Calculated properties

r²SCAN+rVV10 predicts that amorphous In46Ga24Zn20Sn10 oxide (remark: a learned potential made the glass) has a vibrational specific heat (harmonic, T = 100 K) of 0.183 kJ/(kg K), a vibrational specific heat (harmonic, T = 150 K) of 0.264 kJ/(kg K), a vibrational specific heat (harmonic, T = 200 K) of 0.326 kJ/(kg K), a vibrational specific heat (harmonic, T = 250 K) of 0.372 kJ/(kg K), a vibrational specific heat (harmonic, T = 300 K) of 0.405 kJ/(kg K) and a vibrational specific heat (harmonic, T = 400 K) of 0.447 kJ/(kg K).
r²SCAN+rVV10 predicts that amorphous Si82Ge10Ca8 oxide (remark: a learned potential made the glass; the cells have voids) has a vibrational specific heat (harmonic, T = 100 K) of 0.259 kJ/(kg K), a vibrational specific heat (harmonic, T = 150 K) of 0.400 kJ/(kg K), a vibrational specific heat (harmonic, T = 200 K) of 0.517 kJ/(kg K), a vibrational specific heat (harmonic, T = 250 K) of 0.614 kJ/(kg K), a vibrational specific heat (harmonic, T = 300 K) of 0.695 kJ/(kg K) and a vibrational specific heat (harmonic, T = 400 K) of 0.818 kJ/(kg K).